Q: What does r2SCAN+rVV10 give for Y6AlTe2 (P-62m)?
A: The DOS at the Fermi level (SOC included) is 0.76 per eV per atom.

Task: estimate the r²SCAN result for Ca2Ag3InSn4 (#115).
Answer: DOS at the Fermi level (SOC included) 0.21 per eV per atom

Q: What does r²SCAN give for Ca3LaSn2 (#26)?
A: The DOS at the Fermi level (SOC included) is 0.43 per eV per atom.

Q: What does r²SCAN give for Co2NiIr2 (#2)?
A: The DOS at the Fermi level (SOC included) is 0.96 per eV per atom and the cohesive energy Ec including the spin-orbit interaction is 5.30 eV per atom.

Q: What does r²SCAN give for Sr3PaPu2N6 (C2/m)?
A: The DOS at the Fermi level (SOC included) is 0.46 per eV per atom.

Q: What does r²SCAN give for Ta2Pt (#69)?
A: The DOS at the Fermi level (SOC included) is 0.88 per eV per atom and the cohesive energy Ec including the spin-orbit interaction is 7.19 eV per atom.

Q: What does r2SCAN+rVV10 give for IrIn4S2 (#12)?
A: The DOS at the Fermi level (SOC included) is 0.15 per eV per atom.

Task: estimate the r²SCAN result for Ta5VMn4 (#123).
Answer: DOS at the Fermi level (SOC included) 0.42 per eV per atom and cohesive energy Ec including the spin-orbit interaction 5.63 eV per atom